Calculated properties

| Formula | Symmetry | Case | Method | Remark | out-of-plane strain ε$_{⊥}$ for the (001) orientation [%] |
|---|---|---|---|---|---|
| rutile SnO$_{2}$ | - | +1.5% biaxial strain parallel to (001) | DFT (PBEsol) | - | -1.003 |
| B$_{2}$NP | P$\bar{4}$m2, No. 115 | -1.5% biaxial strain parallel to (001) | r2SCAN meta-GGA | - | 0.713 |
| ordered Mg$_{0.75}$Zn$_{0.25}$O | I4/mmm, No. 139 | +1.2% biaxial strain parallel to (001) | DFT (PBEsol) | - | -0.905 |
| Pb$_{2}$SnS$_{2}$Se | I4/mmm, No. 139 | +1.5% biaxial strain parallel to (001) | DFT (PBEsol) | - | -0.295 |
| ordered Mg$_{0.5}$Hg$_{0.5}$S | P$\bar{4}$m2, No. 115 | -1% biaxial strain parallel to (001) | DFT (PBEsol) | - | 1.575 |
| GaAlP2 | P-4m2 | +1% biaxial strain in the (001) plane | DFT (PBEsol) | doubtful | -0.986 |
| ordered Sc$_{0.5}$Al$_{0.5}$N | P4/nmm, No. 129 | +2.4% biaxial strain parallel to (001) | r2SCAN meta-GGA | - | -1.462 |
| alpha-LaC$_{2}$ | - | +2.4% biaxial strain parallel to (001) | r2SCAN meta-GGA | - | -0.332 |
| Bi2O2Se | I4/mmm | +0.75% biaxial strain in the (001) plane | DFT (PBEsol) | - | -0.559 |
| NaMgAs | P4/nmm, No. 129 | -1% biaxial strain parallel to (001) | DFT (PBEsol) | - | 0.593 |
| Ge3Si | P-4m2 | +3% biaxial strain in the (001) plane | r2SCAN meta-GGA | - | -2.164 |
| ε-Ti2N | P42/mnm | +2.4% biaxial strain in the (001) plane | DFT (PBEsol) | - | -1.045 |
| ordered In$_{0.5}$Al$_{0.5}$Sb | P$\bar{4}$m2, No. 115 | -2.25% biaxial strain parallel to (001) | DFT (PBEsol) | - | 2.367 |
| Al$_{3}$P$_{2}$Sb | I$\bar{4}$m2, No. 119 | +1.6% biaxial strain parallel to (001) | DFT (PBEsol) | - | -1.746 |